r2SCAN on HSE06 geometries run on rutile titania [#136], oxygen–titanium divacancy, charge -1, spin 1/2, about C1 symmetry, nucleus: Ti with 6 O at 1.84 to 2.15 Å, 3.23 Å from the atom with the most spin (remark: this charge is never the stable one) finished: CQ(⁴⁷Ti) = -13.4 MHz, site spin magnetisation (Voronoi-cell integration) = -0.001 electrons
HSE06 run on 4H-SiC [P63mc], interstitial Ti, 4H polytype, charge +1, spin 3/2, about C3v symmetry, nucleus: Ti with 6 C at 2.12 to 2.34 Å and 6 Si at 2.22 to 2.47 Å, part of the defect and with the most spin (remark: not checked against measurements) finished: CQ(⁴⁷Ti) = 8.65 MHz, EFG asymmetry parameter η = 0.00
PBEsol on HSE06 geometries run on beta-trisilicon tetranitride [#176], titanium atom occupying a silicon lattice site, charge -1, spin 1/2, about Cs symmetry, nucleus: Ti with 4 N at 1.93 to 1.99 Å, part of the defect and with the most spin (remark: not checked against measurements) finished: CQ(⁴⁷Ti) = 36.0 MHz
DD-PBE0 on HSE06 geometries run on monoclinic HfO2 [P21/c], interstitial Ti, charge -1, spin 1/2, about C1 symmetry, nucleus: Ti with 6 O at 2.05 to 2.64 Å and 3 Hf at 2.51 to 2.79 Å, part of the defect and with the most spin (remark: not checked against measurements) finished: CQ(⁴⁷Ti) = 60.2 MHz